Calculated properties

Cu10Hg4AlGa in Cmmm; PET-OMAD-S (machine-learned potential); E_f 0.00 eV atom⁻¹
MnFe6Ge6 (10-11) in No. 191, 7.5 Å thick film; PBEsol; surface energy γ 1.66 J m⁻²
TaPd (110) in No. 123, 5.9 Å thick film; r2SCAN; E_vac − E_F 4.34 eV
Ba4Ir2O9 in No. 164, point defect S_O (5-fold site), substitution level 1/18; HSE06 (remark: doubtful: it includes the strain energy of another functional's geometry); energy of substitution 1.16 eV
BaPdZn2 in Cmcm, (001) surface, 11.3 Å film; HSE06 (remark: doubtful: it includes the strain energy of another functional's geometry); surface energy γ 0.67 J m⁻²
In2SnGeO7 in No. 8; MACE-MPA-0 (machine-learned potential); E_f -1.73 eV atom⁻¹
BaAgVTe3 (100) in No. 11, 7.8 Å thick film; PBEsol; magnetization M 0.33 μ_B/atom
RhTe6I3 in No. 167, point defect Ni_Rh, substitution level 1/4; SCAN+rVV10; total spin magnetic moment of the cell 1.002 Bohr magnetons; largest local magnetic moment (spin contribution) 0.872 Bohr magnetons
Zr2CoZn in No. 123, point defect Mg_Zn, substitution level 1/8; r2SCAN; energy of substitution 1.03 eV
L12 TiRh3; SOGGA; N(E) within ~0.4 eV of E_F 0.930 states/eV per atom
AuCu2 (110) in No. 139, 10.8 Å thick film; MACE-MPA-0 (machine-learned potential); surface energy γ 0.94 J m⁻²
InGa2As2Sb in No. 44; MS2; calculated bandgap energy 0.00 eV
HfTiSi in P-62m, (10-10) surface, 18.0 Å film; OFR2; calculated bandgap energy 0.00 eV
CaNbBi2O8 in No. 65; PBEsol; E_f -1.84 eV atom⁻¹
Pb3SnS4 (10-10) in No. 166, 6.0 Å thick film; TM; conduction band minimum below the vacuum level 4.21 eV
Hf4GePN2 in P-6m2; r2SCAN; lattice parameter along the a axis 3.319 Å; lattice constant c 12.50 Å